First-principles data

[r2SCAN+rVV10] initially bare β-Si3N4(10-10) surface at an adsorbed H coverage of 6.0 nm⁻², 1.32 nm² cell (remark: a rebuilt layer, which a real surface needn't reach; from a provisional projection): initial-state average ICOHP of the back bonds to N left unbroken, for surface Si that gains 1 added H neighbours = -9.26 eV, mean ICOHP per intact Si–N back bond in the modified surface, surface Si carrying 1 added H = -7.87 eV
[r2SCAN+rVV10] initially bare cubic TaN(100), after adsorbing 7.8 H per nm², 0.77 nm² cell (remark: a rebuilt layer, which a real surface needn't reach; from a provisional projection; r2SCAN+rVV10's magnetism here may be an artefact; the starting surface has a lower form): average ICOHP of the intact Ta–N back bonds before surface modification (lifted surface Ta bonded to 3 added H) = -2.75 eV, post-modification average ICOHP of the intact back-bonds to N from a raised surface Ta coordinated to 3 added H = -4.34 eV
[r2SCAN+rVV10] NbN(100) surface carrying 2.6 adsorbed hydrogen atoms per nm², with no adsorbates beforehand, 0.78 nm² cell (remark: from a provisional projection): initial-state average ICOHP of the back bonds to N left unbroken, for surface Nb that gains 1 added H neighbours = -3.76 eV, mean ICOHP per intact Nb–N back bond in the modified surface, surface Nb carrying 1 added H = -3.30 eV